Calculated properties

compound, space group, case, method, remark, result
Ca3Cu3Ga6Sn2Si, C2, -, r2SCAN meta-GGA, -, ρ 5.628 g/cm3; average nearest-neighbor distance 2.639 Å; lattice parameter along the a axis 5.960 Å; length of lattice vector b 10.92 Å; unit-cell parameter c 9.467 Å; conventional unit cell angle β 107.7 °
La2Pt2Au, P4/mbm, -, PET-OMAD-S (machine-learned potential), without LO-TO splitting, highest optical phonon frequency at Γ 157 cm⁻¹
CdSbSe2I, C2/m, -, HISS+SOC, -, computed lowest direct bandgap 1.974 eV
Cs2PbSbH, P21/m, "(010) face, 9.3 Å thick", r2SCAN meta-GGA, -, surface formation energy 0.30 J m-2